Calculated properties

Task: estimate the r²SCAN+SOC result for a neutral Zn antisite on the Te site in Zn<sub>2</sub>SeTe [R3m] (28-atom cell, from the pure elements) (remark: doubtful: it includes the strain energy of another functional's geometry).
Answer: E<sub>f</sub> 3.68 eV